First-principles data

| crystal | symmetry | system | method | result | measured |
|---|---|---|---|---|---|
| Ag2ZnSiS4 | I-4 | -1.5% biaxial strain in the (001) plane | TASK | theoretical direct gap Eg,dir 3.235 eV | unstrained Ag2ZnSiS4 (monoclinic, Pc): band gap 3.28 eV (direct) |
| Pd₂HfO₆ | #162 | - | DFT (PBEsol) | formation energy from the elements -1.42 eV per atom | - |
| TaZrSr₂O₆ | #225 | - | HSE12s | theoretical bandgap energy 0.00 eV | - |
| Y2MnZrS6 | R3 | spins parallel | GAM | atomic volume 24.0 Å³/atom | - |
| alpha-nitrogen (N) | - | - | DFT (LDA) | atomic volume 15.1 Å³/atom | - |
| Cd₃MgO₄ | #47 | (001)-plane biaxial strain: +3% | hybrid DFT (HSE06) | unit cell dimension a 3.339 angstrom; lattice parameter b 4.766 angstrom; c 6.413 angstrom; theoretical density 6.924 g/cm^3; avg. NN distance rNN 2.281 angstrom; minimum first-shell distance around Cd 2.294 angstrom | - |
| GaCd₂AgSe₄ | #6 | - | PET-MAD-S 1.6 (machine-learned potential) | atomic volume 27.2 Å³/atom | - |
| AgRb₅O₂Te | #123 | - | MACE-MPA-0 (machine-learned potential) | atomic volume 34.8 Å³/atom | - |